crystal	space group	case	functional	remark	E_vac − E_F [eV]	observed
orthorhombic Pt₂W(001) surface	#63	11.3 Å slab	PBEsol	-	5.44	-
YZrN2	R-3m	(11-20) surface, 13.2 Å film	LDA	-	2.14	-
orthorhombic Mo₃Nb₂Ti(010) surface	#38	9.1 Å slab	HSE06	-	4.69	-
rhombohedral AlBAs₂(112̄0) surface	#160	5.5 Å slab	PBEsol	doubtful	5.02	-
Ti4NO	I41md	(100) surface, 10.4 Å film	PBEsol	-	3.62	-
tetragonal CuNb₅(110) surface	#123	9.3 Å slab	GAM	-	4.31	-
TaB2	I41/amd	(100) surface, 4.8 Å film	HSE06	-	5.31	TaB2 (P6/mmm): work function 4.06 eV (extrapolated to 0 K from linear high-temperature dependence)
orthorhombic RhZr₃N(110) surface	#63	6.2 Å slab	r²SCAN	-	3.00	-
Ti2MoAl3	Cmmm	(100) surface, 8.1 Å film	HSE12	-	4.19	-
monoclinic Sn₃Ni₃Au(010) surface	#8	10.0 Å slab	HSE06	-	4.54	-
Cr2As	P4/nmm	(100) surface, 7.0 Å film	PBEsol	-	4.47	-
cubic CoMoTiHf(110) surface	#216	8.8 Å slab	MS-B86bl	-	4.18	-
AlNi₂Pt₆	-	(001)-oriented film, roughly 8 angstroms thick, using the ordered phase's crystallographic axes, outermost platinum atoms replaced by iridium	LDA	doubtful	5.52	-
hexagonal HfGe₂(0001) surface	#180	11.6 Å slab	HSE06	-	3.82	-
orthorhombic In₂Te(100) surface	#63	4.3 Å slab	r²SCAN	-	4.49	-
Fe2CoNi4	I4/mmm	(110) surface, 5.2 Å film	r²SCAN	-	4.64	-
IrMnTi₄	-	(110)-oriented film, t ≈ 8 Å, outermost Ir atoms replaced with Cu	r²SCAN	-	4.24	-
Y2HfGa2	P4/mbm	(100) surface, 18.2 Å film	PBEsol	-	3.19	-
cubic In₂Rh(111) surface	#225	14.5 Å slab	r²SCAN	-	4.08	-
hexagonal Cu₂Mg(101̄0) surface	#194	12.8 Å slab	r²SCAN+D3(BJ)-ATM	-	3.81	-
tetragonal Cu₂Pt₃Mo(101) surface	#123	8.0 Å slab	r²SCAN+SOC	-	5.17	-
monoclinic ReMoS₃Te	#6	2D sheet, 5L	rVV10	doubtful	4.03	-
monoclinic Al₅Cu₄Co(010) surface	#12	4.0 Å slab	HISS	doubtful	4.56	-
tetragonal Cu₈Si(100) surface	#139	3.8 Å slab	HSE06	-	3.96	-